Task: estimate the r2SCAN meta-GGA result for K₅OsO₆ (space group #12).
Answer: formation energy -1.5 eV/atom

Task: estimate the r2SCAN meta-GGA result for Ba₃Pd₂Zn₄ (space group #12).
Answer: reflectance (450 nm) 47 %, reflectance (550 nm) 57 %, reflectance (633 nm) 59 % and reflectance (650 nm) 59 %